{"formula": "RbNaF2", "sg": "P4/mmm", "xc": "HSE06@PBE", "calculated lowest direct band-gap energy E_dir [eV]": 7.092}